Simulation summary

Compound  Symmetry  System  Theory  Remark  Ionization potential [eV]  observed
FeAlF<sub>5</sub>(100) slab  Immm  slab thickness = 3.6 Å  RPBE  -  4.76  -
Si<sub>3</sub>As<sub>3</sub>N(0001) slab  P6<sub>3</sub>/m  slab thickness = 7.7 Å  HSE06@PBE  -  5.08  -
2H-CuInO2  P63/mmc  (11-20) surface, 8.4 Å film  r²SCAN+D4  -  4.63  -
AlTaO<sub>4</sub>(110) slab  I4<sub>1</sub>md  slab thickness = 4.6 Å  DFT-LDA  -  8.27  -
1T-HfS<sub>2</sub>  -  2D form, 3-layer  vdW-DF-cx  -  6.25  -
InGa<sub>2</sub>P<sub>2</sub>Sb(100) slab  I-4m2  slab thickness = 8.2 Å  r²SCAN  -  4.90  -
rock-salt CsI(110) slab  -  slab thickness = 8.3 Å  GGA-PBEsol  -  5.01  CsI (Pm-3m): ionisation energy 6.45 eV (photoelectric threshold)
PbBrI  R3m  2D form, 1 layer thick  rev-vdW-DF2  doubtful  6.71  -
hexagonal BaCl<sub>2</sub>(10-10) slab  -  slab thickness = 13.8 Å  PBE0@PBE  -  8.23  -
NaSi<sub>2</sub>N<sub>3</sub>(110) slab  Cmc2<sub>1</sub>  slab thickness = 9.5 Å  DFT-LDA  -  4.78  -
monoclinic GaAlO3  C2/m  (110) surface, 5.8 Å film  HSE06@PBE  -  8.41  -
wurtzite CdTe(10-10) slab  -  slab thickness = 16.2 Å  HSE06@PBE  -  5.72  CdTe (F-43m): ionisation energy 5.8 eV